Simulation summary

Calculations on gaseous As(NEt2)2(OH)⁻ (doublet, anion of: bis(diethylamino)(hydroxy)arsine) with ωB97X-D3(BJ) (remark: the ion is at best metastable) yield a net Hirshfeld charge on the As atom of 0.12 e, a least positive Hirshfeld charge on one diethylamido ligand of -0.43 e, a most positive Hirshfeld charge on one diethylamido ligand of -0.33 e, a Hirshfeld partial charge of the OH fragment of -0.36 e, a Hirshfeld Nα − Nβ for the As atom of 0.63 and a lowest Hirshfeld spin population on one diethylamido ligand of 0.11. With ωB97X-D3(BJ), we obtain for gaseous AsMe2(tBu) (name: (tert-butyl)dimethylarsine) a net Hirshfeld charge on the As atom of 0.16 e, a Hirshfeld partial charge on each Me ligand of -0.06 e and a Hirshfeld partial charge of the t-Bu group of -0.04 e.